DFT results

Calculations on Hg₄BeTe₅ (space group #82) with PBEsol yield a volume of 31.5 Å³ per atom.